DFT results

DFT (r2SCAN) run on Cd₂SiAs₄ (Pnma), (0 0 1)-oriented surface finished: surface energy = 0.35 J/m2
DFT (r2SCAN) run on Y2AuGe (Amm2), (111) surface finished: surface energy = 1.06 J/m2
DFT (r2SCAN) run on La3CuSiS7 (P63), (30-31) surface (remark: perhaps lowered by a distortion) finished: surface energy = 0.75 J/m2
DFT (r2SCAN) run on RbBaAg₂Te₄ (I4mm), (1 1 8)-oriented surface finished: surface energy = 0.33 J/m2
DFT (r2SCAN) run on La₂SbO₂ (I4/mmm), (1 0 2)-oriented surface finished: surface energy = 0.71 J/m2
DFT (r2SCAN) run on Mo₈Ga₄₁ (R3̄), (21̄1̄3)-oriented surface finished: surface energy = 0.95 J/m2
DFT (r2SCAN) run on CrB-type HfAl (Cmcm), (112) surface finished: surface energy = 2.00 J/m2
DFT (r2SCAN) run on Lu₁₆Bi₁₅MoO₄₈ (R3), (011̄2)-oriented surface finished: surface energy = 0.78 J/m2
DFT (PBEsol) run on ZrAl₄C₄ (P3̄m1), (0001)-oriented surface finished: surface energy = 1.22 J/m2
r2SCAN+rVV10 run on ordered ZnTe₀.₈Se₀.₂ (P3m1), (112̄0)-oriented surface finished: surface energy = 0.38 J/m2
DFT (r2SCAN) run on ZrTa₂B₄ (Immm), (1 1 0)-oriented surface finished: surface energy = 3.17 J/m2
r2SCAN+rVV10 run on TiSeBr (P2₁/m), (1 0 2̄)-oriented surface finished: surface energy = 0.35 J/m2
DFT (r2SCAN) run on PbMgO₃ (R3̄), (011̄5)-oriented surface finished: surface energy = 1.15 J/m2
r2SCAN+U+rVV10 run on Rb3Mo2Cl9 (P63/mmc), (11-20) surface finished: surface energy = 0.21 J/m2
DFT (r2SCAN) run on Mn₄Fe₃Al₂ (P1̄), (0 1 3̄)-oriented surface finished: surface energy = 1.85 J/m2
DFT (r2SCAN) run on Ti₃WMo₂B₄ (Amm2), (1 2 0)-oriented surface finished: surface energy = 3.33 J/m2
DFT (r2SCAN) run on BeSnAsP (Cc), (2 2 1̄)-oriented surface (remark: may be polar) finished: surface energy = 1.02 J/m2
DFT (r2SCAN) run on SnNb₂(CP₃O₁₂)(PO₄)₃ (R3), (011̄2)-oriented surface (remark: may be polar) finished: surface energy = 0.89 J/m2
DFT (r2SCAN) run on MgZn3O4 (Pmn21), (010) surface finished: surface energy = 1.14 J/m2
DFT (r2SCAN) run on Y3Cu4Ge4 (Immm), (001) surface finished: surface energy = 1.57 J/m2
DFT (r2SCAN) run on Y₂GeO₂ (I4/mmm), (1 0 1)-oriented surface finished: surface energy = 0.54 J/m2
DFT (r2SCAN) run on TiAl3-type TaPd₃, (1 1 4)-oriented surface finished: surface energy = 2.26 J/m2
DFT (r2SCAN) run on HfZr₄N (C2/c), (2 1 1̄)-oriented surface finished: surface energy = 2.01 J/m2
DFT (r2SCAN) run on orthorhombic lithium magnesium nitride, (1 0 1)-oriented surface finished: surface energy = 1.12 J/m2
DFT (r2SCAN) run on Hf₂AuAl₃ (R3̄m), (011̄5)-oriented surface finished: surface energy = 1.91 J/m2
DFT (LDA) run on NiAuSn₂ (P3̄m1), (101̄0)-oriented surface, spin-unpolarized finished: surface energy = 1.10 J/m2
DFT (r2SCAN) run on Ga7BN8 (Cm), (021) surface finished: surface energy = 1.65 J/m2
r2SCAN+rVV10 run on Pb₅Bi₄ (C2/m), (1 1 3̄)-oriented surface finished: surface energy = 0.45 J/m2
DFT (r2SCAN) run on wurtzite zinc monosulfide, (112̄0)-oriented surface finished: surface energy = 0.50 J/m2
DFT (r2SCAN) run on Nb₇Ga₂₄Pb (P4/mmm), (1 0 0)-oriented surface finished: surface energy = 1.06 J/m2
r2SCAN+rVV10 run on Mn₂Pd₅Au₅ (C2/m), (1 0 1̄)-oriented surface finished: surface energy = 1.79 J/m2
r2SCAN+rVV10 run on K₇Al₂Sb₅ (P2₁/m), (1 0 0)-oriented surface finished: surface energy = 0.34 J/m2